- ordered WGe0.5Si0.5O4 in Cmmm, orthorhombic, N atom occupying an O lattice site (next to 1 Si), with 6.25% nitrogen: DFT-PBEsol cell length a 6.403 Å, cell parameter along the b axis 6.588 Å, c-axis length 5.626 Å, d_avg (doped site to nearest atom) 1.766 Å, relative change in volume per atom 0.181 %
- GaAlNP in R3m, rhombohedral: DFT-PBE cell length a 3.549 Å, c-axis length 17.54 Å, calculated density 3.689 g/cc, mean NN distance 2.050 Å, smallest interatomic separation 1.891 Å
- rhombohedral lanthanum aluminate in R-3c, rhombohedral, Zr atom occupying a La lattice site, 1-in-8 replacement: DFT-PBEsol cell length a 5.338 Å, c-axis length 13.08 Å, average distance from the dopant site to its 12 nearest neighbors 2.606 Å, relative change in volume per atom -0.311 %
- ordered Co2Hf0.5Zr0.5Si2 in C2/m, monoclinic: DFT-PBEsol cell length a 10.27 Å, cell parameter along the b axis 3.703 Å, c-axis length 7.407 Å, calculated density 7.806 g/cc, mean NN distance 2.349 Å, β angle of the conventional unit cell 111.1 °
- zinc-blende aluminum arsenide in F-43m, cubic: DFT-PBEsol cell length a 5.682 Å, calculated density 3.691 g/cc, mean NN distance 2.460 Å, Al–neighbour distance averaged over the 4 closest atoms 2.460 Å; vs observed: a = 5.662 Å, density 3.76 g/cm³ (cubic, 300 K)
- ordered In0.8Ga0.2Sb in Imm2, orthorhombic: DFT-PBEsol cell length a 4.566 Å, cell parameter along the b axis 22.77 Å, c-axis length 6.421 Å, calculated density 5.659 g/cc, mean NN distance 2.755 Å, Sb–neighbour distance averaged over the 4 closest atoms 2.790 Å
- L11 NiCu: DFT (LDA) cell length a 2.446 Å, c-axis length 12.07 Å, calculated density 9.743 g/cc, mean NN distance 2.446 Å, smallest interatomic separation 2.446 Å
- wurtzite zinc selenide, Sb atom occupying a Zn lattice site, 1-in-18 replacement: DFT-PBE cell length a 4.090 Å, c-axis length 6.741 Å, average distance from the dopant site to its 4 nearest neighbors 2.816 Å, relative change in volume per atom 3.343 %
- BiInTe3 in C2/m, monoclinic: PBE+D3(BJ) cell length a 19.93 Å, cell parameter along the b axis 4.338 Å, c-axis length 7.473 Å, calculated density 7.320 g/cc, mean NN distance 3.006 Å, β angle of the conventional unit cell 97.18 °
- Ga2AlPSb2 in P3m1, trigonal: DFT-PBE cell length a 4.245 Å, c-axis length 10.38 Å
- Si2CGe in Pmn2_1, orthorhombic, B atom occupying a C lattice site, with 25% boron: DFT-PBE cell length a 3.377 Å, cell parameter along the b axis 6.355 Å, c-axis length 5.753 Å, average distance from the dopant site to its 4 nearest neighbors 2.016 Å, relative change in volume per atom 2.697 %
- Na2Mn2AsSb in P4mm, Mg substituting for Na (9-fold site), 1 in 8: DFT-PBEsol cell length a 4.155 Å, c-axis length 7.099 Å, average distance from the dopant site to its 9 nearest neighbors 2.980 Å, relative change in volume per atom -2.344 %